a mean-field microkinetic model on RPBE//rev-vdW-DF2 (worse than guessing on published processes) predicts that a thermal TiBr4–SiH3N(CH3)2 ALD cycle for TiSi2 on the Si/Ti-terminated (131) face of C54-TiSi2 (a < b < c) (doses: 10 Pa for 2 s then 100 Pa for 10 s, with 5 s purges) (remark: this model missed its lab check; saturation is unsure, as dense layers rebuild the surface) has an ALD window lower temperature limit, 50–400 °C scan of 300 °C.

a mean-field microkinetic model on RPBE//rev-vdW-DF2 (worse than guessing on published processes) predicts that thermal MoCl4/SiHCl3/H2 ALD of MoSi2 on tetragonal MoSi2(110) with Mo/Si termination (doses: 10 Pa for 2 s then 100 Pa for 10 s then 100 Pa for 10 s, with 5 s purges) (remark: this model missed its lab check; some by-products' volatility is assumed; a dose's limit may be the assumed depth at some temperatures) has an ALD window lower temperature limit, 50–400 °C scan of 150 °C and a highest temperature of the ALD window, scanned from 50 to 400 °C of 400 °C.

a mean-field microkinetic model on optB88-vdW//rev-vdW-DF2 (worse than guessing on published processes) predicts that thermal ALD of NiSi on Ni/Si-terminated NiSi(010) (axes b < a < c) from NiCl2, then Si2H6 (doses: 10 Pa for 2 s then 100 Pa for 10 s, with 5 s purges) (remark: this model missed its lab check; growth may be false or begin too cold, as the functionals may put it too far downhill; growth from the precursor alone may be false; some by-products' volatility is assumed; saturation is unsure, as dense layers rebuild the surface; a dose's limit may be the assumed depth at some temperatures; near this end, the deposit may be partly another silicide or the metal) has an ALD window lower temperature limit, 50–400 °C scan of 50 °C and a highest temperature of the ALD window, scanned from 50 to 400 °C of 50 °C.

a mean-field microkinetic model on optB88-vdW//rev-vdW-DF2 (worse than guessing on published processes) predicts that Co(acac)2-based thermal ALD of cobalt on cobalt (0001) with H2O as the reactant gas (doses: 10 Pa for 2 s then 100 Pa for 10 s, with 5 s purges, acac: acetylacetonate) (remark: this model missed its lab check; the model has no sink for the precursor's carbon, so any that stays limits growth; saturation is unsure, as dense layers rebuild the surface) has an ALD window lower temperature limit, 50–400 °C scan of 275 °C.